[r²SCAN] amorphous InGaZnO4 generated with a cooling rate of 270 K/ps, In atom (bonded to 5 O; to 4 O without the defect; 3.96 Å from the defect) at an O vacancy (charge +2; the missing O was bonded to 1 In and 3 Zn; nearest metals Zn at 1.9 Å, Zn at 2.1 Å, In at 2.6 Å, Zn at 2.9 Å and Ga at 3.3 Å) (remark: not checked against measurements; a learned potential made the glass; includes a lasting rearrangement of the glass; without the cell's charged background, about 0.2 eV higher per unit of positive charge; with the core hole its sign may differ): ΔE_B(In 1s, initial state) with respect to the pristine-film In average = 0.33 eV, defect-induced initial-state shift in the In 1s binding energy of the same atom = 0.13 eV